Computed values

orthorhombic AgAlSTe (I2_12_12_1, orthorhombic) was studied in GGA-PBEsol, where its atomic volume equals 25 Å³ per atom.
trigonal ordered In0.5Ga0.5S0.75Se0.25 (P3m1, trigonal) was studied in DFT-LDA, where its atomic volume equals 24 Å³ per atom.
tetragonal LiCaAs (P4/nmm, tetragonal) was studied in WC, where its atomic volume equals 28 Å³ per atom.
tetragonal Ba2TaSnO6 (P4/mmm, tetragonal) was studied in DFT-LDA, where its atomic volume equals 14 Å³ per atom.
Within HISS, RaCd2As2 (P-3m1) is found to have an atomic volume of 29 Å³ per atom.
rhombohedral InGa4N2As3 (R3m, rhombohedral) was studied in r²SCAN+D3(BJ), where its atomic volume equals 19 Å³ per atom.
Within GGA-PBEsol, tetragonal YSc4 (I4/mmm, tetragonal) is found to have an atomic volume of 25 Å³ per atom.
orthorhombic Ta2HfSi6 (C222, orthorhombic) was studied in GGA-PBEsol, where its atomic volume equals 15 Å³ per atom.